DFT results

r²SCAN+rVV10 run on clean Mo(110) surface, reaction Ru(EtCp)2 → C14H17Ru* + H* (by C-H scission; Ru(EtCp)2 = bis(ethylcyclopentadienyl)ruthenium) at a full inhibitor layer of (dimethylamino)trimethylsilane (bound by SiMe3(NMe2) → SiC5H14N* + ½ H2; 2.0 per nm²), less one molecule per cell,, 1.54 nm² of surface per supercell (remark: an unconfirmed saddle) finished: Bader charge of the reacting Mo atom at the transition state = 0.36 e, Bader charge of the reacting C atom at the transition state = -0.40 e, Bader charge of the reacting H atom at the transition state = -0.18 e